compound  space group  functional  result
As4BaMg6O17(11-20)  R-3m  r2SCAN  ionisation energy 6.18 eV
InPSr  P4/nmm  r2SCAN  K0 39 GPa